{"compound": "beta-Si3N4", "space_group": "P63/m", "system": "interstitial Si, net spin 1 μB at charge +1 and 0 μB at charge 0", "method": "DD-r2SCAN", "remark": "the spin is unsure; such values missed their lab check", "full width at half maximum of the emission band at 0 K for electron capture at charge +1 [eV]": 0.41, "emission bandwidth at 0 K for hole capture by a center of charge 0 [eV]": 0.51}
{"compound": "4H-SiC", "system": "interstitial Mo atom, total magnetization (μB): 3 for q = +3, 2 for q = +2", "method": "HISS", "remark": "the spin is unsure; such values missed their lab check", "full width at half maximum of the emission band at 0 K for electron capture at charge +3 [eV]": 0.37}
{"compound": "GaN", "system": "interstitial W atom, total magnetization (μB): 1 for q = +5, 0 for q = +4", "method": "r²SCAN", "remark": "an unsure charge correction; one charge would lose its carrier to a band; such values missed their lab check", "full width at half maximum of the emission band at 0 K for electron capture at charge +5 [eV]": 0.41}
{"compound": "InGaZnO4", "space_group": "P2/m", "system": "Sb on Ga's site, with its cations ordered, net spin 1 μB at charge +1 and 0 μB at charge 0", "method": "DD-r2SCAN", "remark": "one charge is never the lowest (negative U); such values missed their lab check", "emission bandwidth at 0 K for hole capture by a center of charge 0 [eV]": 0.49}
{"compound": "corundum (Al₂O₃)", "system": "Fe incorporated on the Al sublattice, M_tot = 4 μ_B at q = +1, M_tot = 5 μ_B at q = 0, metastable state at q = +1", "method": "HISS", "remark": "such values missed their lab check", "full width at half maximum of the emission band at 0 K for electron capture at charge +1 [eV]": 0.83}
{"compound": "monoclinic HfO2", "space_group": "P21/c", "system": "interstitial B, net spin 1 μB at charge 0 and 0 μB at charge -1", "method": "HSE", "remark": "one charge is never the lowest (negative U); one vibration describes it poorly; the host also self-traps holes; such values missed their lab check", "emission bandwidth at 0 K for hole capture by a center of charge -1 [eV]": 0.41}
{"compound": "diamond cubic Si", "space_group": "Fd-3m", "system": "interstitial Zn, net spin 0 μB at charge +2 and 1 μB at charge +1", "method": "DD-r2SCAN", "remark": "such values missed their lab check", "full width at half maximum of the emission band at 0 K for electron capture at charge +2 [eV]": 0.05, "emission bandwidth at 0 K for hole capture by a center of charge +1 [eV]": 0.05}
{"compound": "monoclinic ZrO₂", "system": "Mo incorporated on the Zr sublattice, total magnetization (μB): 1 for q = +1, 2 for q = 0", "method": "DD-r2SCAN", "remark": "such values missed their lab check", "full width at half maximum of the emission band at 0 K for electron capture at charge +1 [eV]": 0.60}
{"compound": "c-In₂O₃", "system": "Mo incorporated on the In sublattice, 6-fold O-coordinated In site, mean distance 2.19 Å, total magnetic moment 0 μB for q = +3 and 1 μB for q = +2", "method": "HISS", "remark": "the host also self-traps holes; such values missed their lab check", "emission bandwidth at 0 K for hole capture by a center of charge +2 [eV]": 0.50}
{"compound": "α-quartz SiO₂", "system": "As incorporated on the Si sublattice complexed with an interstitial H atom, M_tot = 1 μ_B at q = +1, M_tot = 0 μ_B at q = 0, metastable state at q = 0", "method": "DD-r2SCAN", "remark": "one charge is never the lowest (negative U); such values missed their lab check", "full width at half maximum of the emission band at 0 K for electron capture at charge +1 [eV]": 0.68, "emission bandwidth at 0 K for hole capture by a center of charge 0 [eV]": 0.58}
{"compound": "Ge", "system": "Rh substitutional, total magnetization (μB): 0 for q = +1, 1 for q = 0", "method": "r²SCAN", "remark": "such values missed their lab check", "full width at half maximum of the emission band at 0 K for electron capture at charge +1 [eV]": 0.05, "emission bandwidth at 0 K for hole capture by a center of charge 0 [eV]": 0.05}
{"compound": "beta-Ga₂O₃", "space_group": "C2/m", "system": "Ag incorporated on the Ga sublattice, 6-fold O-coordinated Ga site, mean distance 2.00 Å, total magnetic moment 2 μB for q = 0 and 1 μB for q = -1", "method": "r²SCAN", "remark": "the host also self-traps holes; such values missed their lab check", "emission bandwidth at 0 K for hole capture by a center of charge -1 [eV]": 0.47}